Simulation summary

* AgCuInGaTe4 (I-4), interstitial F: the study of a defect (r2SCAN+rVV10, against HSE06's band edges) defect formation energy E$_f$ (E$_F$ at midgap, most favorable chemical potentials) 0.79 eV, formation energy of the interstitial with the Fermi level at midgap, referenced to the pure element -2.76 eV
* monoclinic La$_3$U$_2$O$_{10}$ (C2/m, No. 12): DFT-HSE06 heat of formation -3.6 eV per atom